## AlCl on Ru(0001), periodic surface cell of 1.02 square nanometres
optB88-vdW//rev-vdW-DF2 results
remark: not checked against measurements; at best metastable in rev-vdW-DF2; a forced packing, past saturation
mean adsorption energy per adsorbate (negative if bound) (13.8 per nm²): -1.92 eV

## C2H4 on Rh(211), periodic surface cell of 1.07 square nanometres
optB88-vdW//rev-vdW-DF2 results
mean adsorption energy per adsorbate (negative if bound) (6.6 per nm²): -1.04 eV

## CH3(ads) on NiAl(110), mixed Al–Ni termination, periodic surface cell of 0.94 square nanometres
r2SCAN+rVV10//rev-vdW-DF2 results
remark: not checked against measurements; a forced packing, past saturation
mean adsorption energy per adsorbate (negative if bound) (11.7 per nm²): -1.26 eV

## PF3(ads) layer on MoSi2(110) (tetragonal phase, Mo/Si-term.), periodic surface cell of 1.25 square nanometres
RPBE//rev-vdW-DF2 results
remark: not checked against measurements
mean adsorption energy per adsorbate (negative if bound) (0.8 per nm²): -1.16 eV
mean adsorption energy per adsorbate (negative if bound) (1.6 per nm²): -1.16 eV
mean adsorption energy per adsorbate (negative if bound) (2.4 per nm²): -1.14 eV
mean adsorption energy per adsorbate (negative if bound) (3.2 per nm²): -1.11 eV
mean adsorption energy per adsorbate (negative if bound) (4.0 per nm²): -1.04 eV
mean adsorption energy per adsorbate (negative if bound) (4.8 per nm²): -1.02 eV

## CH2CHCHCH2 on Ir(111), periodic surface cell of 1.03 square nanometres
rev-vdW-DF2 results
remark: a forced packing, past saturation
mean adsorption energy per adsorbate (negative if bound) (4.8 per nm²): -0.76 eV

## CO on Mo(111), periodic surface cell of 1.2 square nanometres
r2SCAN+rVV10//rev-vdW-DF2 results
mean adsorption energy per adsorbate (negative if bound) (14.1 per nm²): -1.69 eV

## C6H6 adlayer on the Si-terminated WSi2(112) surface (tetragonal phase), periodic surface cell of 1.66 square nanometres
r2SCAN+rVV10//rev-vdW-DF2 results
remark: not checked against measurements
mean adsorption energy per adsorbate (negative if bound) (0.6 per nm²): -1.14 eV
mean adsorption energy per adsorbate (negative if bound) (1.2 per nm²): -1.08 eV
mean adsorption energy per adsorbate (negative if bound) (1.8 per nm²): -0.97 eV
mean adsorption energy per adsorbate (negative if bound) (2.4 per nm²): -0.88 eV

## CH3 on Cu(111), periodic surface cell of 0.9 square nanometres
RPBE//rev-vdW-DF2 results
mean adsorption energy per adsorbate (negative if bound) (1.1 per nm²): -1.06 eV
mean adsorption energy per adsorbate (negative if bound) (3.3 per nm²): -1.05 eV
mean adsorption energy per adsorbate (negative if bound) (4.4 per nm²): -1.04 eV
mean adsorption energy per adsorbate (negative if bound) (5.5 per nm²): -1.02 eV
mean adsorption energy per adsorbate (negative if bound) (6.7 per nm²): -0.99 eV
mean adsorption energy per adsorbate (negative if bound) (7.8 per nm²): -0.98 eV

## PF3(ads) on RuAl(110), mixed Al–Ru termination, periodic surface cell of 1.01 square nanometres
rev-vdW-DF2 results
remark: not checked against measurements
mean adsorption energy per adsorbate (negative if bound) (1.0 per nm²): -2.05 eV
mean adsorption energy per adsorbate (negative if bound) (2.0 per nm²): -2.09 eV
mean adsorption energy per adsorbate (negative if bound) (3.0 per nm²): -2.10 eV
mean adsorption energy per adsorbate (negative if bound) (3.9 per nm²): -2.08 eV
mean adsorption energy per adsorbate (negative if bound) (4.9 per nm²): -1.95 eV
mean adsorption energy per adsorbate (negative if bound) (5.9 per nm²): -1.70 eV